Computed values

Crystal & System & Functional & Remark & Segregation energy from its most stable site in bulk W (negative if bound) (most stable site) [eV] \\
\hline
Cl at the Σ3 (111)[1-10] symmetric tilt grain boundary in bcc W & 1.44 solute atoms per nm² & r²SCAN & this method missed its lab check & -2.49 \\